First-principles data

Formula, Method, Remark, Energy of reaction with all species adsorbed separately [eV]
SiClI2* → SiI2* + Cl* step on the Si-terminated PtSi(011) slab (axes b < a < c), RPBE//rev-vdW-DF2, not checked against measurements; a bond is so stretched that an adsorbate may be little more than its pieces, -0.31
reaction between adsorbed cyclo[C(C(CH)(CH2))CCHC(CH2)CHCH] and adsorbed O that yields adsorbed cyclo[C(C(C)(CH2))CCHC(CH2)CHCH] and OH on Ru(10-15), rev-vdW-DF2, not checked against measurements, 0.19